DFT results

Ga2AlN2Sb in Cm | DFT-r2SCAN | bulk modulus K 89 GPa
Mg2Zn2Se3Te in C2 | MACE-MPA-0 (machine-learned potential) | bulk modulus K 47 GPa
YScAgIn in F-43m | SevenNet-l3i5 (machine-learned potential) | bulk modulus K 63 GPa
Hg6S3Se2Te in P-4m2 | Stillinger-Weber (force field) | bulk modulus K 56 GPa
BeCu2GeTe3Se in P1 | DFT-PBEsol | bulk modulus K 62 GPa
Na2Li4PSb in Pmm2 | PBEsol+D4 (remark: doubtful: it relaxed to a cell whose proportions differ from the given one's by over 8%) | bulk modulus K 18 GPa
Co5Si in Cmmm | DFT-r2SCAN (remark: doubtful) | bulk modulus K 183 GPa
Sr6As3P in Cm | PET-MAD-S 1.6 (machine-learned potential) (remark: doubtful: it relaxed to a cell whose proportions differ from the given one's by over 8%) | bulk modulus K 23 GPa
Sr2Ga3Al5 in P-4m2 | DFT-PBEsol | bulk modulus K 58 GPa
FePd in I4_1/amd | MEAM (force field) | bulk modulus K 159 GPa
Pd2CdZn6 in P-62m | MACE-MPA-0 (machine-learned potential) | bulk modulus K 88 GPa
VRuPtPd in Pmmm | PET-MAD-S 1.6 (machine-learned potential) | bulk modulus K 238 GPa